Computed values

Hg₃Se₂Te (#5) | GW (G0W0@HSE06) | theoretical band gap: 1.1 eV